compound	system	method	remark	ΔE_B(O 1s, initial state) with respect to the pristine-film O average [eV]	O 1s BE shift (initial state only, same atom, defective minus pristine) [eV]
a-InGaZnO₄ (low density, 5.24 g/cc)	O atom (bonded to 1 In and 2 Ga; 3.97 Å from the defect) at an O vacancy holding one H (charge -1; as H on metal; the missing O was bonded to 1 In and 2 Zn; nearest metals Zn at 1.9 Å, In at 2.4 Å, Zn at 2.8 Å, Ga at 3.2 Å and Ga at 3.4 Å)	DFT-r2SCAN	not checked against measurements; a learned potential made the glass; metals trap two of the electrons, and in HSE06 such forms are almost never as stable as charge +1; without the cell's charged background, about 0.2 eV higher per unit of positive charge; with the core hole its sign may differ	0.08	-0.15
amorphous In-Ga-Zn-O (In:Ga:Zn = 1:3:2)	O atom (bonded to 1 Ga and 3 Zn; 3.46 Å from the defect) at interstitial H (charge -1; as a hydroxyl; nearest metals Ga at 2.4 Å, Zn at 2.6 Å, In at 2.9 Å, Zn at 3.0 Å and Zn at 3.0 Å)	DFT-r2SCAN	not checked against measurements; a learned potential made the glass; metals trap two of the electrons, and in HSE06 such forms are almost never as stable as charge +1; includes a lasting rearrangement of the glass; without the cell's charged background, about 0.2 eV higher per unit of positive charge; with the core hole its sign may differ	0.16	0.04
amorphous indium zinc oxide with an atomic In:Zn ratio of 5:1	O atom (bonded to 4 In; 3.45 Å from the defect) at an O vacancy holding two H (charge +2; as one H on metal and a hydroxyl; the missing O was bonded to 3 In; nearest metals In at 2.1 Å, In at 2.1 Å, In at 2.3 Å, In at 3.4 Å and In at 3.6 Å)	DFT-r2SCAN	not checked against measurements; a learned potential made the glass; includes a lasting rearrangement of the glass; without the cell's charged background, about 0.2 eV higher per unit of positive charge; with the core hole its sign may differ	0.43	0.15
amorphous In-Ga-Zn-O (In:Ga:Zn = 4:2:3)	O atom (bonded to 2 In and 2 Zn; 2.68 Å from the defect) at an O vacancy (charge +2; the missing O was bonded to 2 In and 1 Ga; nearest metals In at 2.3 Å, In at 2.3 Å, Ga at 2.4 Å, Zn at 2.6 Å and Zn at 3.4 Å)	DFT-r2SCAN	not checked against measurements; a learned potential made the glass; without the cell's charged background, about 0.2 eV higher per unit of positive charge; with the core hole its sign may differ	0.44	0.50